Calculated properties

| compound | symmetry | case | method | surface energy per unit area [J m-2] |
|---|---|---|---|---|
| ZrSnTe3(01-12) surface | R-3 | - | r2SCAN | 0.21 |
| CoNi3 | P63/mmc | (20-21) surface | r2SCAN | 2.30 |
| AlGe8Sb(010) surface | Pmn21 | - | r2SCAN+rVV10 | 0.78 |
| Sr6CaY2O9(2-1-11) surface | P-31m | - | r2SCAN+rVV10 | 0.74 |
| mercury sulfide (HgS) | C2/c | (100) slab | r2SCAN | 0.10 |
| Tl3BiF6(10-1) surface | P21/c | - | r2SCAN | 0.15 |
| Ca6La6ScGa6Al6Hf6SbO48(010) surface | P1 | - | r2SCAN | 1.33 |
| Si2ON2 | Aea2 | (120) surface | r2SCAN | 2.58 |